Calculations on TiSi3O8 in P3m1 with hybrid DFT (HSE06) (remark: doubtful) yield a mean electron effective mass of 4.42 m_e.
Calculations on CsKSr2STe2 in Cm with BEEF-vdW yield a mean electron effective mass of 0.29 m_e.
With DFT (r2SCAN), we obtain for W in Pm-3n a lattice constant a of 5.060 Å, a density of 18.85 g/cm³, a mean distance to the nearest neighbour of 2.605 Å and a mean distance from W to its 12 nearest neighbours of 2.892 Å. Measurements on it find a = 5.048 Å (β) and a density of 19.1 g/cm³ (β (A15, Cr3Si type), pycnometric).
With DFT-PBEsol, we obtain for a (100)-oriented surface of Ag5Cu2 in C2/m (14.2 Å slab) a surface energy of 1.34 J/m2.
Calculations on N_{O} (site 1 of 3) in LaMoO4F in C2/m (1-in-16 replacement) with PBEsol0 yield a theoretical gap between filled and empty levels of 3.003 eV, a net spin moment of the cell of 1 μB and a largest spin moment on one atom of 0.572 μB.
With DFT (r2SCAN), we obtain for CaY3Ag4 in P4/mmm a lattice constant a of 5.144 Å and a lattice constant c of 7.256 Å.
Calculations on Zn_{W} in BaWO4 in C2/c (1-in-4 replacement) with DFT (r2SCAN) yield a substitution energy of 11.87 eV.
Calculations on Ba2RhNi in R3m with r2SCAN+rVV10 yield a density of states within about 0.4 eV of the Fermi level of 0.812 states/eV per atom, a spin polarisation near the Fermi level of -1.50 % and a largest spin moment on one atom of 0.073 μB.
With r2SCAN+SOC, we obtain for Be_{Au} in bcc Au (1-in-32 replacement) a substitution energy of 0.25 eV.
Calculations on Cu_{i}^{0} in CaCu2Zn2 in I4/mmm (calculated in a cell of 25 atoms) with hybrid DFT (HSE06) yield a density of states within about 0.4 eV of the Fermi level of 0.355 states/eV per atom.
With DFT-PBEsol, we obtain for Na substituting for Ca in CaY2ZrAs4 in P2/m (1 in 4) a density of states within about 0.4 eV of the Fermi level of 0.260 states/eV per atom.
Calculations on BaSrPt4GeSb3 in I212121 with DFT-PBEsol yield a density of states within about 0.4 eV of the Fermi level of 0.482 states/eV per atom.
With PET-MAD-S 1.6 (machine-learned potential), we obtain for Pb4CdS5 in Immm a lowest optical phonon at the zone centre (negative if imaginary) of -46.37 cm⁻¹.
Calculations on a (001)-oriented surface of Mg5In6Al in Immm (20.4 Å slab) with r2SCAN+rVV10 yield a density of states within about 0.2 eV of the Fermi level of 0.385 states/eV per atom.
Calculations on KAu2PSe4 in I222 with DFT-PBEsol yield a median energy of the optical transitions of 3.968 eV.
With hybrid DFT (HSE06), we obtain for a (100)-oriented surface of CsVS3 in P-1 (10.3 Å slab) a theoretical band gap of 0.23 eV.
With HISS, we obtain for a free-standing 2D crystal of Ti2SnPtSe8 in C2/m (1-layer) an ionization energy of 6.00 eV.
With WC, we obtain for a (10-10)-oriented surface of CuIn in P6/mmm (15.3 Å slab) (remark: doubtful: it includes the strain energy of another functional's geometry) a surface energy of 1.17 J/m2.
Calculations on MgYCo2Cu2 in Imm2 with SevenNet-l3i5 (machine-learned potential) yield an elastic Debye temperature of 351.7 K.
With DFT (r2SCAN), we obtain for a (010)-oriented surface of Cs2Cd2SnTe4 in C2/m (7.0 Å slab) an electron affinity of 2.08 eV.
Calculations on MoIr8 in I4/mmm with DFT-PBEsol yield an elastic constant C33 of 619.1 GPa, an elastic constant C44 of 284.1 GPa, a Poisson's ratio (Hill average) of 0.239, a longitudinal speed of sound in a polycrystal of 5.700 km/s, a transverse speed of sound in a polycrystal of 3.337 km/s and an elastic Debye temperature of 455.6 K.
Calculations on a (11-20)-oriented surface of MgYbGa4 in P-6m2 (4.4 Å slab) with SevenNet-0 (machine-learned potential) (remark: doubtful: the cells may differ in a second way, such as a distortion that only some of them made, so their differences needn't come from the stated change) yield a surface energy of 0.65 J/m2.
Calculations on a (101)-oriented surface of Y5CuGa4 in P4/mmm (6.8 Å slab) with hybrid DFT (HSE06) (remark: doubtful: it includes the strain energy of another functional's geometry) yield a surface energy of 1.29 J/m2.
With PET-MAD-S 1.6 (machine-learned potential), we obtain for TiIr3 in P63/mmc a lowest optical phonon at the zone centre (negative if imaginary) of 95.62 cm⁻¹.
With hybrid DFT (HSE06), we obtain for a (11-20)-oriented surface of Y2TeS in R3m (5.9 Å slab) a density of states within about 0.2 eV of the Fermi level of 0.471 states/eV per atom.
With hybrid DFT (HSE06), we obtain for CoNiW2P4 in P-3m1 (remark: doubtful: it includes the strain energy of another functional's geometry) a formation energy of -0.51 eV/atom.
With DFT-PBEsol, we obtain for a (11-20)-oriented surface of V2Fe in P-3m1 (8.1 Å slab) a work function of 4.75 eV.
With PBEsol+SOC, we obtain for a (010)-oriented surface of Fe2HfSi2 in Pbcm (3.5 Å slab) a density of states within about 0.2 eV of the Fermi level of 0.708 states/eV per atom, a largest spin moment on one atom of 1.412 μB and a largest orbital moment on one atom, in size of 0.055 μB.
Calculations on a (101)-oriented surface of CaRhAsF in P4/nmm (10.8 Å slab) with hybrid DFT (HSE06) (remark: doubtful: it includes the strain energy of another functional's geometry) yield a surface energy of 0.67 J/m2.
With HSEsol, we obtain for a (001)-oriented surface of MnFe4 in Fmmm (9.9 Å slab) (remark: doubtful) a work function of 5.06 eV.
With PET-OMat-S (machine-learned potential), we obtain for a (10-10)-oriented surface of Ti2GaN in P63/mmc (10.3 Å slab) a surface energy of 2.30 J/m2.
Calculations on a (010)-oriented surface of Cs4RhO4 in C2/m (9.9 Å slab) with DFT-PBEsol yield a surface energy of 0.44 J/m2.